Computed values

r²SCAN gives Al substituting for Si (next to 2 Si, 4 Ti and 2 Zr) in ZrTi3Si8 in Amm2 (1 in 24) an electronic density of states near the Fermi level (within about 0.4 eV) of 0.257 states/eV per atom.
PBE predicts that a bismuth atom occupying a silicon lattice site (Bi$_{\mathrm{Si}}$) in fluorite-type NiSi$_{2}$ (12.5% Bi) has an electronic density of states near the Fermi level (within about 0.4 eV) of 0.368 states/eV per atom.
PBEsol gives a nickel atom occupying an iridium lattice site (Ni$_{\mathrm{Ir}}$) in CuIrBeLi in F-43m (12.5% Ni) (remark: doubtful) an electronic density of states near the Fermi level (within about 0.4 eV) of 0.248 states/eV per atom.
PBE+D3 predicts that a tellurium atom occupying a sulfur lattice site (Te$_{\mathrm{S}}$) in ordered Bi$_{2}$Se$_{0.5}$S$_{0.5}$ in P-3m1 (1 in 6) has an electronic density of states near the Fermi level (within about 0.4 eV) of 0.428 states/eV per atom.
PBE gives Cu$_{2}$H in C2/m an electronic density of states near the Fermi level (within about 0.4 eV) of 0.170 states/eV per atom.
PBE predicts that a neutral W vacancy (site 1 of 2) in W3MoSi8 in P2/m (24-atom cell) has an electronic density of states near the Fermi level (within about 0.4 eV) of 0.127 states/eV per atom.
LDA gives BiAu$_{5}$ in R32 an electronic density of states near the Fermi level (within about 0.4 eV) of 0.310 states/eV per atom.
PBE predicts that a neutral vacancy on the carbon sublattice (V$_{\mathrm{C}}$) (4-fold site) in Ga$_{4}$C in R-3m (30-atom cell) has an electronic density of states near the Fermi level (within about 0.4 eV) of 0.268 states/eV per atom.
LDA predicts that O substituting for N (next to 6 Mo) in WMo3N4 in P-3m1 (25% O) has an electronic density of states near the Fermi level (within about 0.4 eV) of 0.538 states/eV per atom.
PBEsol predicts that Ge substituting for C in Hf4CN3 in Pm-3m (1 in 4) has an electronic density of states near the Fermi level (within about 0.4 eV) of 0.291 states/eV per atom.
PBEsol gives an aluminum atom occupying a gallium lattice site (Al$_{\mathrm{Ga}}$) in GaNb$_{2}$C MAX phase in P6$_{3}$/mmc (12.5% Al) an electronic density of states near the Fermi level (within about 0.4 eV) of 0.402 states/eV per atom.
LDA gives HfTe$_{2}$ in C2/m an electronic density of states near the Fermi level (within about 0.4 eV) of 0.285 states/eV per atom.
LDA gives a sulfur atom occupying a nitrogen lattice site (S$_{\mathrm{N}}$) in rocksalt HfN (12.5% S) an electronic density of states near the Fermi level (within about 0.4 eV) of 0.267 states/eV per atom.
SCAN predicts that neutral tin on the calcium site (Sn$_{\mathrm{Ca}}$) in SnCa$_{2}$Ge$_{2}$ in P4/mbm (30-atom cell) has an electronic density of states near the Fermi level (within about 0.4 eV) of 0.396 states/eV per atom.
PBEsol predicts that Cu substituting for Co in CoNi3Al4 in R-3m (1 in 4) has an electronic density of states near the Fermi level (within about 0.4 eV) of 0.473 states/eV per atom.
r²SCAN predicts that Al$_{3}$GaIn$_{2}$As$_{6}$ in C2/m has an electronic density of states near the Fermi level (within about 0.4 eV) of 0.327 states/eV per atom.
PBEsol gives a neutral C interstitial in HfZrTiN3 in P3m1 (24-atom cell) an electronic density of states near the Fermi level (within about 0.4 eV) of 0.296 states/eV per atom.
PBE predicts that a neutral P vacancy in LaNi2P2 in I4/mmm (25-atom cell) has an electronic density of states near the Fermi level (within about 0.4 eV) of 0.534 states/eV per atom.
PBE gives neutral carbon on the germanium site (C$_{\mathrm{Ge}}$) in Si$_{3}$CGe$_{2}$ in Cm (30-atom cell) an electronic density of states near the Fermi level (within about 0.4 eV) of 0.079 states/eV per atom.
r²SCAN gives ordered PtS$_{0.5}$Se$_{1.5}$ in P3m1 an electronic density of states near the Fermi level (within about 0.4 eV) of 0.186 states/eV per atom.
BLYP gives TiV2MoO8 in P-1 an electronic density of states near the Fermi level (within about 0.4 eV) of 0.529 states/eV per atom, a DOS spin polarization near E$_{F}$ of 50.65 % and a largest on-site spin moment of 1.242 μ_B.
PBEsol gives a tin atom occupying a tungsten lattice site (Sn$_{\mathrm{W}}$) in WHfN$_{2}$ in P-6m2 (1 in 9) an electronic density of states near the Fermi level (within about 0.4 eV) of 0.175 states/eV per atom.
PBEsol gives AgNi$_{3}$Al$_{4}$ in R-3m an electronic density of states near the Fermi level (within about 0.4 eV) of 0.441 states/eV per atom.
PBEsol gives Ga substituting for Al (14-fold site) in ZrMn4Al8 in I4/mmm (6.25% Ga) an electronic density of states near the Fermi level (within about 0.4 eV) of 0.669 states/eV per atom.
LDA predicts that Ge has an electronic density of states near the Fermi level (within about 0.4 eV) of 0.046 states/eV per atom.
PBE+D3(BJ) gives WTaS$_{2}$Se$_{2}$ in P3m1 (under -2.4% of biaxial strain in the (0001) plane) an electronic density of states near the Fermi level (within about 0.4 eV) of 0.367 states/eV per atom.
r²SCAN gives PdPtSi$_{2}$ in P2$_{1}$/m (under -3% of biaxial strain in the (010) plane (on the ordered crystal's own axes)) an electronic density of states near the Fermi level (within about 0.4 eV) of 0.216 states/eV per atom.
WC predicts that a nitrogen atom occupying an oxygen lattice site (N$_{\mathrm{O}}$) (site 2 of 2) in Co$_{2}$Sr$_{2}$O$_{5}$ in P4/mmm (10% N) has an electronic density of states near the Fermi level (within about 0.4 eV) of 0.575 states/eV per atom, a DOS spin polarization near E$_{F}$ of -52.32 %, a net μ$_{spin}$ per cell of 10.43 μ_B and a largest on-site spin moment of 2.018 μ_B.
PBEsol gives a neutral vacancy on the nickel sublattice (V$_{\mathrm{Ni}}$) in NiCo$_{2}$Fe$_{3}$ in P4/mmm (24-atom cell) an electronic density of states near the Fermi level (within about 0.4 eV) of 0.993 states/eV per atom, a DOS spin polarization near E$_{F}$ of -69.62 %, a net μ$_{spin}$ per cell of 48.66 μ_B and a largest on-site spin moment of 2.721 μ_B.
RPBE+D3 gives a nitrogen atom occupying a carbon lattice site (N$_{\mathrm{C}}$) (5-fold site) in Al$_{3}$InC$_{3}$ in P-6m2 (16.7% N) an electronic density of states near the Fermi level (within about 0.4 eV) of 0.211 states/eV per atom.
PBEsol gives ordered Hf$_{0.25}$Ti$_{0.75}$N in R-3m an electronic density of states near the Fermi level (within about 0.4 eV) of 0.379 states/eV per atom.
MS2 predicts that neutral boron in an interstitial position (B$_{\mathrm{i}}$) in Ga-I (32-atom cell) has an electronic density of states near the Fermi level (within about 0.4 eV) of 0.305 states/eV per atom.